Calculated properties

Task: estimate the r²SCAN+rVV10+SOC result for the (100) In₃Ca₂ surface [Fdd2] (slab thickness = 5.4 Å).
Answer: density of states N(E) averaged over approximately EF ± 0.2 eV 0.565 states/eV per atom

Q: What does DFT-LDA give for the (110) Al₂CuCoRu₂ surface [P4/mmm] (slab thickness = 8.2 Å) (remark: doubtful: it includes the strain energy of another functional's geometry)?
A: The surface energy γ is 2.58 J/m^2.

Q: What does N12 give for AlPtCoMn [F-43m]?
A: The density of states N(E) averaged over approximately EF ± 0.4 eV is 0.364 states/eV per atom, the spin polarization P close to the Fermi level is 16.10 % and the largest atomic spin magnetic moment is 3.353 μB.

Q: What does HSE give for a substitutional Sb impurity at the Bi site in Sc₄GeCBi [P2₁/m] (on 1 of 4 sublattice sites)?
A: The ΔE_sub is -0.64 eV.